Computed values

r2SCAN gives a Zn atom (bonded to 4 O; 3.00 Å from the defect) at interstitial H (charge -1; as a hydroxyl; nearest metals Ga at 2.4 Å, Zn at 2.5 Å, In at 2.5 Å, Zn at 3.0 Å and In at 3.0 Å) in a-InGaZnO4 (low density, 4.75 g/cc) (remark: such values missed their lab check; a learned potential made the glass; it may ionize in a larger cell; metals trap two of the electrons, and in HSE06 such forms are almost never as stable as charge +1) a quadrupole coupling C_Q of ⁶⁷Zn of 23.5 MHz and a field-gradient asymmetry η of 0.57.